Within r2SCAN+rVV10 with HSE06 band edges, the S self-interstitial (S_i) in monoclinic AcBi3S6 (P21/m) (in the growth that favours it most) (remark: further charges may be stable) is found to have a formation energy with Fermi level at valence band top (charge -2) of 4.32 eV.
A hole trapped by its own lattice distortion in cubic In3AlP4 (P-43m) was studied in DFT-r2SCAN (remark: no self-trapped carrier was found), where its trapping energy equals 0.00 eV.
Co interstitial migration in hexagonal BN (P63/mmc) (singly positive, unpaired electrons: 2) was studied in DFT-HSE06, where its migration barrier (within the (0 0 1) plane) equals 0.75 eV.
B on C's site in 8H-SiC (P63mc) (site 2b at 1/3 2/3 0.22, in the growth that favours it most) was studied in r2SCAN with HSE06 band edges, where its formation energy with Fermi level in mid gap equals 1.61 eV.